Q: What does WC give for Ni7Mg (space group Fm-3m, #225)?
A: The density of states within about 0.2 eV of the Fermi level is 1.230 states/eV per atom, the spin polarisation near the Fermi level is -65.27 % and the largest spin moment on one atom is 0.509 μB.

Q: What does HSEsol give for Hf2ReS3Se3 (space group Cm, #8)?
A: The density of states within about 0.2 eV of the Fermi level is 0.106 states/eV per atom.

Q: What does DFT (LDA) give for CsRb3Cu2Sn2 (space group Pm, #6)?
A: The density of states within about 0.2 eV of the Fermi level is 0.710 states/eV per atom.

Task: estimate the vdW-DF result for MnPtCu2 (space group P4/mmm) (at 7.5 GPa).
Answer: density of states within about 0.2 eV of the Fermi level 0.342 states/eV per atom, mean Fermi velocity 5.018 10⁵ m/s, spin polarisation near the Fermi level -39.08 % and largest spin moment on one atom 3.908 μB

Q: What does LAK give for AgCuCoSn (space group Pmmm, #47) (+3% shear strain between [010] and [100])?
A: The density of states within about 0.2 eV of the Fermi level is 0.700 states/eV per atom, the mean Fermi velocity is 3.435 10⁵ m/s, the energy relative to the unstrained cell is 3.639 meV/atom and the shear stress is 2.405 GPa.

Task: estimate the r²SCAN+D3(BJ) result for Ta2Se (space group P4/nmm, #129).
Answer: density of states within about 0.2 eV of the Fermi level 0.590 states/eV per atom

Task: estimate the WC result for Ta2Co (space group I4/mcm, #140) (+2% biaxial strain in the (110) plane) (remark: doubtful: the average over energy may be far from the value at the Fermi level itself, and can even change the other way).
Answer: density of states within about 0.2 eV of the Fermi level 0.888 states/eV per atom

Q: What does DFT (r2SCAN) give for AgCu8 (space group P-31m, #162) (+0.5% uniaxial strain along [1-100]) (remark: doubtful: the k-mesh, or the interpolation on it, may be too coarse)?
A: The density of states within about 0.2 eV of the Fermi level is 0.251 states/eV per atom.

Q: What does AM05 give for Ga4AlN2As3 (space group R3m, #160)?
A: The density of states within about 0.2 eV of the Fermi level is 0.071 states/eV per atom.

Q: What does DFT (r2SCAN) give for Hf2SiGe (space group Pmmm)?
A: The density of states within about 0.2 eV of the Fermi level is 0.387 states/eV per atom and the mean Fermi velocity is 5.314 10⁵ m/s.

Q: What does MS0 give for LaRuSn (space group P4/nmm, #129)?
A: The density of states within about 0.2 eV of the Fermi level is 0.919 states/eV per atom.

Task: estimate the DFT (r2SCAN) result for Ti3Nb3C4 (space group P3m1).
Answer: density of states within about 0.2 eV of the Fermi level 0.592 states/eV per atom

Q: What does DFT (r2SCAN) give for SrFe2Se6 (space group P-31m) (at 1 GPa)?
A: The density of states within about 0.2 eV of the Fermi level is 0.371 states/eV per atom, the spin polarisation near the Fermi level is -28.80 % and the largest spin moment on one atom is 2.576 μB.

Task: estimate the N12 result for In2B3N4As (space group Imm2, #44) (+4.5% biaxial strain in the (001) plane) (remark: doubtful: the k-mesh, or the interpolation on it, may be too coarse).
Answer: density of states within about 0.2 eV of the Fermi level 0.231 states/eV per atom

Q: What does rSCAN give for Zr2NbSb (space group P4/mmm, #123)?
A: The density of states within about 0.2 eV of the Fermi level is 0.564 states/eV per atom and the mean Fermi velocity is 4.221 10⁵ m/s.

Q: What does LAK give for Ti2CoAl3 (space group R-3m, #166)?
A: The density of states within about 0.2 eV of the Fermi level is 0.797 states/eV per atom.